Calculated properties

According to LDA, HfN on nitride planes Al·Al·Al·Ga·Ga·Ga·Al·Al·Ga·Ga·Ga on GaN at +0% strain, In in channel plane 5 (remark: planes in order from the GaN) has an areal carrier density of 17.1 10¹²/cm², an average barrier height of 0.964 eV, a minimum nitride-plane buckling of 0.55 Å, a depth of the 2DEG of 9.55 Å and an energy spacing of the quantised sub-bands of 0.850 eV.
According to r2SCAN+rVV10, ZrTeSe (F-43m) has a density ρ of 5.66 g cm⁻³, a formation energy ΔE_cp relative to the most competing phases of 35 meV atom⁻¹, a cohesive energy of the solid of 5.01 eV per atom and a total density of states (TDOS) at E_F of 0.04 per eV per atom.
According to r²SCAN, Pr2Ni2In (221) (P4/mbm) (no spin) has a surface energy γ of 1.12 J m⁻².
At the r2SCAN+D4 level, CdGeI (P-3m1) shows a theoretical smallest valence-to-conduction band separation at the same k-point of 0.80 eV.
At the r²SCAN level, YOsSi (P-62m) shows a magnetic moment of 0.00 μB per atom.
At the r²SCAN level, PbSbO3Cl (R-3) shows a m_e* of 0.51 m0.
At the r²SCAN level, CaAl4 (Imma) shows an E_form of -0.15 eV per atom.
According to r²SCAN, MgAlH5 (C2/c) has a mean atomic volume of 9.4 Å³/atom.